DFT results

Calculations on tetragonal Pt4Ni5 (space group I4/mmm) ((001)-plane biaxial strain: +1.6%, cell clamped out of plane) with PBEsol yield a density of states within about 0.2 eV of the Fermi level of 1.688 states/eV per atom, a spin polarisation near the Fermi level of -56.12 %, a largest spin moment on one atom of 0.782 μB and a mean in-plane stress, positive in tension of 7.726 GPa.
Calculations on InNbO4 (space group C2/c) (on the lattice of BiNbO4) with PBEsol yield an onset of strong absorption (10 per μm) of 2.783 eV, a reflectance at 589 nm of 21.14 %, a refractive index at 589 nm of 2.703, an extinction coefficient at 589 nm of 0.000, a refractive index at 193 nm of 2.044 and an extinction coefficient at 193 nm of 1.259.